DFT results

compound	space group	functional	result
Ge5SeS4	#12	r²SCAN	average QTAIM charge of Ge 0.85 e; average QTAIM charge of Se -0.73 e; average QTAIM charge of S -0.89 e
NiMnLaC2	#119	r²SCAN	average QTAIM charge of La 1.53 e; average QTAIM charge of Mn 0.82 e; average QTAIM charge of Ni 0.29 e; average QTAIM charge of C -1.32 e
AuPd2Ta	#47	r²SCAN	average QTAIM charge of Ta 1.35 e; average QTAIM charge of Pd -0.46 e; average QTAIM charge of Au -0.43 e
Sr2NiAl4Ge2	I4/mmm	r²SCAN	average QTAIM charge of Sr 1.26 e; average QTAIM charge of Ni -3.71 e; average QTAIM charge of Al 1.45 e; average QTAIM charge of Ge -2.30 e